First-principles data

PBEsol run on beta-tin Si, Ga_Si center, 1/32 substitution finished: lattice constant a = 4.785 Å, lattice constant c = 2.659 Å, change in volume per atom = 0.848 %
LDA run on Al6TaTi (space group Cmmm) finished: lattice constant a = 5.360 Å, lattice constant b = 8.499 Å, lattice constant c = 5.362 Å
PBE+D3(BJ) run on SbSeI (space group Pnma), S_Se center, 1/8 substitution finished: lattice constant a = 8.599 Å, lattice constant b = 4.104 Å, lattice constant c = 10.38 Å, mean distance from the doped site to its 3 nearest neighbours = 2.634 Å, change in volume per atom = -0.684 %
PBEsol run on Mg4InSb (space group R-3m), Ge substituting for Sb, 1 in 4 finished: lattice constant a = 4.722 Å, lattice constant c = 23.51 Å, mean distance from the doped site to its 8 nearest neighbours = 2.840 Å, change in volume per atom = -2.565 %
PBE run on AlGaNP (space group Pmm2), -0.5% biaxial strain in the (001) plane, {001} in the parent tetragonal cell finished: lattice constant a = 3.492 Å, lattice constant b = 3.555 Å, lattice constant c = 4.974 Å
r2SCAN run on CsCrS2 (space group R-3m), P substituting for S, 1 in 14 finished: lattice constant a = 3.734 Å, lattice constant c = 23.07 Å, mean distance from the doped site to its 3 nearest neighbours = 2.402 Å, change in volume per atom = 0.383 %
r2SCAN run on In4AuCo7 (space group P2/m), Zn_In center (next to 1 Au, 10 Co and 3 In), 1/8 substitution finished: lattice constant a = 5.346 Å, lattice constant b = 4.278 Å, lattice constant c = 7.533 Å, mean distance from the doped site to its 14 nearest neighbours = 2.764 Å, change in volume per atom = -0.127 %
PBEsol run on SnO, nanosheet finished: lattice constant a = 3.782 Å, height between the outermost atoms = 2.355 Å
PBEsol run on PdPtGeSi (space group Pm) finished: lattice constant a = 5.704 Å, lattice constant b = 3.548 Å, lattice constant c = 6.075 Å
PBEsol run on AlSb (space group Cmc2_1), Pb_Al center, biaxial ε∥ = +0.5% on (11-20), doping level 1/16 finished: lattice constant a = 4.383 Å, lattice constant b = 7.570 Å, lattice constant c = 7.196 Å, mean distance from the doped site to its 4 nearest neighbours = 2.942 Å, change in volume per atom = 1.125 %
PBEsol run on Ge5SiN8 (space group I-4), S_N center (next to 3 Ge), 1/16 substitution finished: lattice constant a = 6.929 Å, lattice constant c = 6.727 Å, mean distance from the doped site to its 3 nearest neighbours = 2.259 Å, change in volume per atom = 4.838 %
r²SCAN+D3(BJ) run on TaHf4S6Te4 (space group P-3m1), I_Te center (site 2 of 2), 1/16 substitution finished: lattice constant a = 3.700 Å, lattice constant c = 31.46 Å, mean distance from the doped site to its 3 nearest neighbours = 2.923 Å, change in volume per atom = -0.015 %